W(110), with half a layer of O in threefold hollows (2×1) versus amorphous SiO2 with 4.1 OH per nm², initial uptake of bis(cyclopentadienyl)ruthenium with no inhibitor, precursor at 10 Pa by transition-state theory on optB88-vdW//r2SCAN+rVV10 (no better than guessing on published processes) (remark: r2SCAN+rVV10 missed its lab check on sticking probabilities; first steps on ideal surfaces, not a film's selectivity; one patch of a glass that a learned potential made; the limits are for a further step that takes 1 s or no time; the slab has a lower form; this approach missed its lab check on selectivity; uptake on O-covered W may be too high) -> lower limit of log10 of the uptake rate on O-covered W over that on SiO2 at 150 °C 11.0, upper limit of log10 of the uptake rate on oxygen-covered tungsten over that on SiO2 at 150 °C 12.1